{"compound": "CaPt4Ag", "space_group": "F-43m, no. 216", "method": "r2SCAN", "volume [Å^3/atom]": 18}
{"compound": "Sr3CaO12", "space_group": "C2, no. 5", "system": "[010]–[001] shear strain: +1.8%", "method": "HSE06", "calculated band gap [eV]": 4.5}